First-principles data

Calculations on Mn on V's site in AlV3O9 in C2/c (site 4e at 0 0.49 0.25) with r²SCAN with HSE06 band edges (remark: further charges may be stable) yield a number of unpaired electrons per defect of charge +2 of 0.00, a number of unpaired electrons per defect of charge +1 of 1, a number of unpaired electrons per defect of charge 0 of 2 and a number of unpaired electrons per defect of charge -1 of 3.